Calculated properties

Task: estimate the PBEsol ΔSCF on r2SCAN+rVV10 geometries result for a surface Hf atom (bonded to 4 O and 2 F, and to F of the adsorbate; 1.0 Å below the adsorbate-free surface's top heavy atom) beside reacted ClF3 (split into ClF2 (on O) and F (on Hf)) on monoclinic HfO<sub>2</sub>(001) after fluorination, with 7.6 F atoms/nm² in bridge sites (coverage = 0.95/nm2) (remark: its lab check passed, but had no case like this; one of several forms of this termination; the surface is metastable, as it has a lower form; its calibration, in a metal, may not carry over; other products may be lower; less sure for a transition metal in a compound).
Answer: Hf 4f7/2 core-level binding energy (CLBE, from the surface's pre-adsorption vacuum level, aligned to one measured peak) 22.51 eV